Simulation summary

Calculations on InAlP2:Cd (P-4m2, [Cd] = 3.4×10²⁰ cm⁻³, 3.12% of In sites) (chemically ordered alloy, periodic neutral impurities, r2SCAN lattice of the undoped host, spin-orbit coupling neglected) with LAK on r2SCAN geometries (remark: not checked against measurements) yield a ΔE_VBM (doped minus undoped, host cores aligned) of 0.077 eV, a spectral weight retained by the valence band edge of 85 %, a Cd contribution to the valence band maximum of 3.8 %, a change in CBM energy due to doping, with the host atom cores as reference of 0.029 eV, a remaining spectral weight at the bottom of the conduction band of 99 % and a percentage contribution of cadmium to the conduction band minimum (CBM) of 0.6 %.
Calculations on Zn2SnO4 (P4122) with Zr on 25% of the Sn sites (3.1×10²¹ cm⁻³) (periodic array of neutral dopants, at the undoped r2SCAN lattice, no spin-orbit coupling) with TASK on r2SCAN geometries (remark: not checked against measurements) yield a ΔE_VBM (doped minus undoped, host cores aligned) of -0.026 eV, a spectral weight retained by the valence band edge of 98 %, a Zr contribution to the valence band maximum of 0.2 %, a change in CBM energy due to doping, with the host atom cores as reference of 0.333 eV, a remaining spectral weight at the bottom of the conduction band of 88 % and a percentage contribution of zirconium to the conduction band minimum (CBM) of 1.2 %.
Calculations on β-Ga2O3 (C2/m) with Bi on 4.17% of the Ga sites (1.6×10²¹ cm⁻³) (periodic array of neutral dopants, site beside 6 O, at the undoped r2SCAN lattice, site symmetry m, no spin-orbit coupling) with r²SCAN (remark: not checked against measurements) yield a ΔE_VBM (doped minus undoped, host cores aligned) of -0.016 eV, a spectral weight retained by the valence band edge of 91 % and a Bi contribution to the valence band maximum of 0.2 %.
With HSE06 on r2SCAN geometries, we obtain for Ge-substituted cubic BN (F-43m) ([Ge] = 2.7×10²¹ cm⁻³, 3.12% of B sites) (periodic dopants in the neutral charge state, lattice vectors of the r2SCAN-relaxed undoped host, spin-orbit effects omitted) (remark: not checked against measurements) a ΔE_VBM (doped minus undoped, host cores aligned) of -0.080 eV, a spectral weight retained by the valence band edge of 98 %, a Ge contribution to the valence band maximum of 0.9 %, a change in CBM energy due to doping, with the host atom cores as reference of -0.331 eV, a remaining spectral weight at the bottom of the conduction band of 98 % and a percentage contribution of germanium to the conduction band minimum (CBM) of 9.7 %.
Calculations on BAs (F-43m) with Se replacing 1.56% of the As atoms (5.7×10²⁰ cm⁻³) (periodic dopants in the neutral charge state, lattice vectors of the r2SCAN-relaxed undoped host, spin-orbit effects omitted) with LAK on r2SCAN geometries (remark: not checked against measurements) yield a ΔE_VBM (doped minus undoped, host cores aligned) of -0.036 eV, a spectral weight retained by the valence band edge of 99 %, a Se contribution to the valence band maximum of 0.5 %, a change in CBM energy due to doping, with the host atom cores as reference of -0.067 eV, a remaining spectral weight at the bottom of the conduction band of 97 % and a percentage contribution of selenium to the conduction band minimum (CBM) of 3.4 %.
With TASK on r2SCAN geometries, we obtain for wurtzite CdS (P6₃mc) in which 2.78% of the S sites hold Br, a dopant density of 5.5×10²⁰ cm⁻³ (ordered neutral dopants, r2SCAN+rVV10 lattice parameters of the pristine host, spin-orbit coupling neglected) (remark: not checked against measurements) a ΔE_VBM (doped minus undoped, host cores aligned) of -0.022 eV, a spectral weight retained by the valence band edge of 95 %, a Br contribution to the valence band maximum of 0.3 %, a change in CBM energy due to doping, with the host atom cores as reference of -0.076 eV, a remaining spectral weight at the bottom of the conduction band of 99 % and a percentage contribution of bromine to the conduction band minimum (CBM) of 0.7 %.
Calculations on AlAs (F-43m) with S replacing 3.12% of the As atoms (6.8×10²⁰ cm⁻³) (periodic dopants in the neutral charge state, lattice vectors of the r2SCAN-relaxed undoped host, spin-orbit effects omitted) with LAK on r2SCAN geometries (remark: not checked against measurements) yield a ΔE_VBM (doped minus undoped, host cores aligned) of -0.058 eV, a spectral weight retained by the valence band edge of 97 %, a S contribution to the valence band maximum of 0.8 %, a change in CBM energy due to doping, with the host atom cores as reference of -0.044 eV, a remaining spectral weight at the bottom of the conduction band of 96 % and a percentage contribution of sulfur to the conduction band minimum (CBM) of 3.3 %.
With LAK on r2SCAN+rVV10 geometries, we obtain for substitutionally doped 2H-WS2 (P63/mmc, Sb on S, site fraction 6.25%, N_Sb = 2.3×10²¹ cm⁻³) (layered crystal in bulk form, neutral dopant superlattice, r2SCAN+rVV10 cell parameters of the undoped host, SOC excluded) (remark: not checked against measurements; its carriers are neither clearly free nor bound) a ΔE_VBM (doped minus undoped, host cores aligned) of 0.194 eV, a spectral weight retained by the valence band edge of 92 %, a Sb contribution to the valence band maximum of 5.1 %, an exchange splitting of the valence band maximum (minority minus majority spin) of 0.061 eV, a change in CBM energy due to doping, with the host atom cores as reference of 0.017 eV and a remaining spectral weight at the bottom of the conduction band of 91 %.
Calculations on InP (F-43m) with Sc replacing 3.12% of the In atoms (6.1×10²⁰ cm⁻³) (ordered neutral dopants, r2SCAN+rVV10 lattice parameters of the pristine host, spin-orbit coupling neglected) with TASK on r2SCAN geometries (remark: not checked against measurements) yield a ΔE_VBM (doped minus undoped, host cores aligned) of -0.070 eV, a spectral weight retained by the valence band edge of 96 %, a Sc contribution to the valence band maximum of 2.2 %, a change in CBM energy due to doping, with the host atom cores as reference of 0.059 eV, a remaining spectral weight at the bottom of the conduction band of 95 % and a percentage contribution of scandium to the conduction band minimum (CBM) of 0.1 %.
Calculations on MgZnO2:Ge (Pmc2₁, No. 26) with Ge substituting for 3.12% of the Zn (6.6×10²⁰ cm⁻³) (ordered alloy, periodic neutral dopants, undoped r2SCAN lattice parameters, site sym. m, w/o SOC) with LAK on r2SCAN geometries (remark: not checked against measurements; another form is close in energy, and other methods may prefer it) yield a ΔE_VBM (doped minus undoped, host cores aligned) of -0.002 eV, a spectral weight retained by the valence band edge of 91 % and a Ge contribution to the valence band maximum of 0.0 %.
Calculations on InSb (F-43m) with O replacing 3.12% of the Sb atoms (4.5×10²⁰ cm⁻³) (ordered neutral dopants, r2SCAN+rVV10 lattice parameters of the pristine host, spin-orbit coupling neglected) with r²SCAN (remark: not checked against measurements; its carriers are neither clearly free nor bound) yield a ΔE_VBM (doped minus undoped, host cores aligned) of -0.075 eV, a spectral weight retained by the valence band edge of 88 % and an O contribution to the valence band maximum of 1.0 %.
Calculations on Si3Ge (P-4m2) with Tl on 4.17% of the Si sites (1.5×10²¹ cm⁻³) (ordered alloy, periodic array of neutral dopants, site beside 2 Si and 2 Ge, at the undoped r2SCAN lattice, site symmetry mm2, no spin-orbit coupling) with LAK on r2SCAN geometries (remark: not checked against measurements; another form is close in energy, and other methods may prefer it) yield a ΔE_VBM (doped minus undoped, host cores aligned) of 0.386 eV, a spectral weight retained by the valence band edge of 77 %, a Tl contribution to the valence band maximum of 11 %, a change in CBM energy due to doping, with the host atom cores as reference of 0.095 eV, a remaining spectral weight at the bottom of the conduction band of 95 % and a percentage contribution of thallium to the conduction band minimum (CBM) of 1.8 %.
Calculations on bulk BP (F-43m) in which Be substitutes for 3.12% of the B (N_Be = 1.3×10²¹ cm⁻³) (periodic dopants in the neutral charge state, lattice vectors of the r2SCAN-relaxed undoped host, spin-orbit effects omitted) with TASK on r2SCAN geometries (remark: not checked against measurements) yield a ΔE_VBM (doped minus undoped, host cores aligned) of 0.167 eV, a spectral weight retained by the valence band edge of 95 %, a Be contribution to the valence band maximum of 2.6 %, a change in CBM energy due to doping, with the host atom cores as reference of 0.099 eV, a remaining spectral weight at the bottom of the conduction band of 98 % and a percentage contribution of beryllium to the conduction band minimum (CBM) of 0.7 %.
Calculations on GaAlAs2:Se (P-4m2, [Se] = 3.4×10²⁰ cm⁻³, 1.56% of As sites) (chemically ordered alloy, periodic neutral impurities, r2SCAN lattice of the undoped host, spin-orbit coupling neglected) with LAK on r2SCAN geometries (remark: not checked against measurements) yield a ΔE_VBM (doped minus undoped, host cores aligned) of -0.030 eV, a spectral weight retained by the valence band edge of 98 %, a Se contribution to the valence band maximum of 0.5 %, a change in CBM energy due to doping, with the host atom cores as reference of -0.046 eV, a remaining spectral weight at the bottom of the conduction band of 97 % and a percentage contribution of selenium to the conduction band minimum (CBM) of 1.8 %.
With r2SCAN on r2SCAN+rVV10 geometries, we obtain for 2H-MoTe2:Br (P63/mmc, [Br] = 4.1×10²⁰ cm⁻³, 1.56% of Te sites) (bulk, supercell with neutral dopants, fixed undoped r2SCAN+rVV10 lattice, Wyckoff site symmetry 3m, spin-orbit coupling omitted) (remark: not checked against measurements; another form is close in energy, and other methods may prefer it) a ΔE_VBM (doped minus undoped, host cores aligned) of -0.015 eV, a spectral weight retained by the valence band edge of 99 %, a Br contribution to the valence band maximum of 0.1 %, a change in CBM energy due to doping, with the host atom cores as reference of -0.033 eV, a remaining spectral weight at the bottom of the conduction band of 94 % and a percentage contribution of bromine to the conduction band minimum (CBM) of 1.0 %.
Calculations on α-Ga2O3 (R-3c) with Ce on 1.56% of the Ga sites (6.5×10²⁰ cm⁻³) (periodic array of neutral dopants, at the undoped r2SCAN lattice, no spin-orbit coupling) with TASK on r2SCAN geometries (remark: not checked against measurements; dopant states pin the Fermi level, so the carrier count is an estimate) yield a ΔE_VBM (doped minus undoped, host cores aligned) of -0.013 eV, a spectral weight retained by the valence band edge of 92 %, a Ce contribution to the valence band maximum of 0.3 %, an exchange splitting of the valence band maximum (minority minus majority spin) of 0.000 eV, a change in CBM energy due to doping, with the host atom cores as reference of 0.064 eV and a remaining spectral weight at the bottom of the conduction band of 95 %.
With TASK on r2SCAN geometries, we obtain for GaAs (F-43m) with Hf replacing 1.56% of the Ga atoms (3.4×10²⁰ cm⁻³) (periodic dopants in the neutral charge state, lattice vectors of the r2SCAN-relaxed undoped host, spin-orbit effects omitted) (remark: not checked against measurements) a ΔE_VBM (doped minus undoped, host cores aligned) of -0.047 eV, a spectral weight retained by the valence band edge of 97 %, a Hf contribution to the valence band maximum of 1.1 %, an exchange splitting of the valence band maximum (minority minus majority spin) of 0.006 eV, a change in CBM energy due to doping, with the host atom cores as reference of 0.019 eV and a remaining spectral weight at the bottom of the conduction band of 96 %.
With TASK on r2SCAN geometries, we obtain for GaAlAs2:Mg (P-4m2, [Mg] = 3.4×10²⁰ cm⁻³, 3.12% of Al sites) (chemically ordered alloy, periodic neutral impurities, r2SCAN lattice of the undoped host, spin-orbit coupling neglected) (remark: not checked against measurements) a ΔE_VBM (doped minus undoped, host cores aligned) of 0.057 eV, a spectral weight retained by the valence band edge of 94 %, a Mg contribution to the valence band maximum of 0.4 %, a change in CBM energy due to doping, with the host atom cores as reference of 0.028 eV, a remaining spectral weight at the bottom of the conduction band of 99 % and a percentage contribution of magnesium to the conduction band minimum (CBM) of 0.0 %.
With TASK on r2SCAN geometries, we obtain for Zn2SnO4 (P4122) with Ge at 3.1×10²¹ cm⁻³ on 25% of Sn sites (periodic dopants in the neutral charge state, lattice vectors of the r2SCAN-relaxed undoped host, spin-orbit effects omitted) (remark: not checked against measurements) a ΔE_VBM (doped minus undoped, host cores aligned) of 0.032 eV, a spectral weight retained by the valence band edge of 98 %, a Ge contribution to the valence band maximum of 0.1 %, a change in CBM energy due to doping, with the host atom cores as reference of 0.000 eV, a remaining spectral weight at the bottom of the conduction band of 99 % and a percentage contribution of germanium to the conduction band minimum (CBM) of 6.6 %.
With r²SCAN, we obtain for AlAs (F-43m) with Si replacing 1.56% of the Al atoms (3.4×10²⁰ cm⁻³) (periodic dopants in the neutral charge state, lattice vectors of the r2SCAN-relaxed undoped host, spin-orbit effects omitted) (remark: not checked against measurements) a ΔE_VBM (doped minus undoped, host cores aligned) of -0.013 eV, a spectral weight retained by the valence band edge of 99 %, a Si contribution to the valence band maximum of 0.1 %, a change in CBM energy due to doping, with the host atom cores as reference of -0.036 eV, a remaining spectral weight at the bottom of the conduction band of 98 % and a percentage contribution of silicon to the conduction band minimum (CBM) of 3.0 %.
With LAK on r2SCAN geometries, we obtain for AlAs (F-43m) with Sn replacing 1.56% of the Al atoms (3.4×10²⁰ cm⁻³) (periodic dopants in the neutral charge state, lattice vectors of the r2SCAN-relaxed undoped host, spin-orbit effects omitted) (remark: not checked against measurements; its carriers are neither clearly free nor bound) a ΔE_VBM (doped minus undoped, host cores aligned) of -0.016 eV, a spectral weight retained by the valence band edge of 99 %, a Sn contribution to the valence band maximum of 0.5 %, an exchange splitting of the valence band maximum (minority minus majority spin) of 0.001 eV, a change in CBM energy due to doping, with the host atom cores as reference of -0.025 eV and a remaining spectral weight at the bottom of the conduction band of 99 %.
With HSE06 on r2SCAN geometries, we obtain for Zn2SnO4 (P4122) with Hf at 1.5×10²¹ cm⁻³ on 12.5% of Sn sites (periodic dopants in the neutral charge state, lattice vectors of the r2SCAN-relaxed undoped host, spin-orbit effects omitted) (remark: not checked against measurements) a ΔE_VBM (doped minus undoped, host cores aligned) of -0.005 eV, a spectral weight retained by the valence band edge of 99 %, a Hf contribution to the valence band maximum of 0.1 %, a change in CBM energy due to doping, with the host atom cores as reference of 0.153 eV, a remaining spectral weight at the bottom of the conduction band of 96 % and a percentage contribution of hafnium to the conduction band minimum (CBM) of 0.9 %.
Calculations on 2H-WSe2 (P63/mmc) with S on 1% of the Se sites (3.2×10²⁰ cm⁻³) (bulk layered crystal, periodic array of neutral dopants, at the undoped r2SCAN+rVV10 lattice, no spin-orbit coupling) with TASK on r2SCAN+rVV10 geometries (remark: not checked against measurements) yield a ΔE_VBM (doped minus undoped, host cores aligned) of 0.004 eV, a spectral weight retained by the valence band edge of 100 %, a S contribution to the valence band maximum of 0.4 %, a change in CBM energy due to doping, with the host atom cores as reference of 0.004 eV, a remaining spectral weight at the bottom of the conduction band of 100 % and a percentage contribution of sulfur to the conduction band minimum (CBM) of 0.2 %.
With TASK on r2SCAN geometries, we obtain for wurtzite CdSe (P63mc) with Br on 6.25% of the Se sites (1.1×10²¹ cm⁻³) (periodic array of neutral dopants, at the undoped r2SCAN+rVV10 lattice, no spin-orbit coupling) (remark: not checked against measurements) a ΔE_VBM (doped minus undoped, host cores aligned) of -0.047 eV, a spectral weight retained by the valence band edge of 87 %, a Br contribution to the valence band maximum of 0.3 %, a change in CBM energy due to doping, with the host atom cores as reference of -0.153 eV, a remaining spectral weight at the bottom of the conduction band of 99 % and a percentage contribution of bromine to the conduction band minimum (CBM) of 1.6 %.
With r²SCAN, we obtain for Ge (Fd-3m) substitutionally doped with 1.4×10²¹ cm⁻³ Se (3.12 at.%) (neutral dopants in a periodic supercell, undoped r2SCAN lattice parameters, without SOC, CBM taken at L) (remark: not checked against measurements; its carriers are neither clearly free nor bound) a ΔE_VBM (doped minus undoped, host cores aligned) of -0.205 eV, a spectral weight retained by the valence band edge of 92 % and a Se contribution to the valence band maximum of 3.7 %.
With r²SCAN, we obtain for InAlP2:C (P-4m2, [C] = 3.4×10²⁰ cm⁻³, 3.12% of In sites) (ordered alloy, periodic neutral dopants, undoped r2SCAN lattice parameters, site sym. m, w/o SOC) (remark: not checked against measurements; another form is close in energy, and other methods may prefer it) a ΔE_VBM (doped minus undoped, host cores aligned) of 0.024 eV, a spectral weight retained by the valence band edge of 75 %, a C contribution to the valence band maximum of 0.6 %, an exchange splitting of the valence band maximum (minority minus majority spin) of 0.025 eV, a change in CBM energy due to doping, with the host atom cores as reference of 0.047 eV and a remaining spectral weight at the bottom of the conduction band of 79 %.
Calculations on Te_P-doped InAlP2 (P-4m2) at 3.12% site fraction, 6.8×10²⁰ Te/cm³ (chemically ordered alloy, periodic neutral impurities, r2SCAN lattice of the undoped host, spin-orbit coupling neglected) with LAK on r2SCAN geometries (remark: not checked against measurements) yield a ΔE_VBM (doped minus undoped, host cores aligned) of -0.037 eV, a spectral weight retained by the valence band edge of 99 %, a Te contribution to the valence band maximum of 3.1 %, a change in CBM energy due to doping, with the host atom cores as reference of -0.066 eV, a remaining spectral weight at the bottom of the conduction band of 94 % and a percentage contribution of tellurium to the conduction band minimum (CBM) of 1.9 %.
With LAK on r2SCAN geometries, we obtain for AlSb (F-43m) with Si replacing 3.12% of the Al atoms (5.4×10²⁰ cm⁻³) (ordered neutral dopants, r2SCAN+rVV10 lattice parameters of the pristine host, spin-orbit coupling neglected) (remark: not checked against measurements; its carriers are neither clearly free nor bound) a ΔE_VBM (doped minus undoped, host cores aligned) of -0.025 eV, a spectral weight retained by the valence band edge of 99 %, a Si contribution to the valence band maximum of 0.4 % and an exchange splitting of the valence band maximum (minority minus majority spin) of 0.004 eV.
Calculations on Se_P-doped InAlP2 (P-4m2) at 3.12% site fraction, 6.8×10²⁰ Se/cm³ (chemically ordered alloy, periodic neutral impurities, r2SCAN lattice of the undoped host, spin-orbit coupling neglected) with r²SCAN (remark: not checked against measurements) yield a ΔE_VBM (doped minus undoped, host cores aligned) of -0.055 eV, a spectral weight retained by the valence band edge of 99 %, a Se contribution to the valence band maximum of 1.5 %, a change in CBM energy due to doping, with the host atom cores as reference of -0.051 eV, a remaining spectral weight at the bottom of the conduction band of 96 % and a percentage contribution of selenium to the conduction band minimum (CBM) of 2.1 %.
With TASK on r2SCAN geometries, we obtain for F-doped GaN (P63mc, 2.78% of N sites substituted, 1.2×10²¹ cm⁻³) (neutral dopant array, unrelaxed cell (undoped r2SCAN lattice), site symmetry m, SOC off) (remark: not checked against measurements; another form is close in energy, and other methods may prefer it) a ΔE_VBM (doped minus undoped, host cores aligned) of -0.076 eV, a spectral weight retained by the valence band edge of 91 % and a F contribution to the valence band maximum of 0.3 %.
With TASK on r2SCAN geometries, we obtain for Ge-doped InGaZnO4 (R3m, 4% of Zn sites, 4.9×10²⁰ cm⁻³) (Ga and Zn ordered into separate layers, periodic impurities in the neutral charge state, lattice vectors from r2SCAN before doping, SOC off) (remark: not checked against measurements) a ΔE_VBM (doped minus undoped, host cores aligned) of -0.030 eV, a spectral weight retained by the valence band edge of 85 %, a Ge contribution to the valence band maximum of 0.0 %, a change in CBM energy due to doping, with the host atom cores as reference of -0.111 eV, a remaining spectral weight at the bottom of the conduction band of 98 % and a percentage contribution of germanium to the conduction band minimum (CBM) of 1.1 %.
With r²SCAN, we obtain for wurtzite CdSe (P63mc) with Br on 2.78% of the Se sites (4.9×10²⁰ cm⁻³) (periodic array of neutral dopants, at the undoped r2SCAN+rVV10 lattice, no spin-orbit coupling) (remark: not checked against measurements) a ΔE_VBM (doped minus undoped, host cores aligned) of -0.033 eV, a spectral weight retained by the valence band edge of 95 %, a Br contribution to the valence band maximum of 0.3 %, a change in CBM energy due to doping, with the host atom cores as reference of -0.051 eV, a remaining spectral weight at the bottom of the conduction band of 100 % and a percentage contribution of bromine to the conduction band minimum (CBM) of 0.7 %.